Calculated properties

crystal & space group & functional & result \\
\hline
Ti6Al3CN2 & C2/m & HSE06 hybrid DFT & mean density of states in a window of roughly ±0.4 eV centred on E$_F$ 0.348 states/eV per atom; G$_{Hill}$ 114.2 GPa; E$_{VRH}$ 277.2 GPa; isotropic Poisson ratio (VRH) 0.214; longitudinal wave speed c$_L$ in a polycrystal 8.568 km s⁻¹; S-wave velocity of the polycrystalline material 5.171 km s⁻¹ \\
orthorhombic Ge$_2$Sn$_5$C & Pmm2, orthorhombic & DFT-LDA & mean density of states in a window of roughly ±0.2 eV centred on E$_F$ 0.198 states/eV per atom \\